First-principles data

HISS run on low-density a-InGaZnO4 (5.24 g/cm³) with interstitial H, EF at the CBM, referenced to ½H2 (remark: a learned potential made the glass; the activation energy is too high, to judge by measurements) finished: standard deviation over samples of the lowest formation energy plus long-range migration barrier (charge +1) = 0.18 eV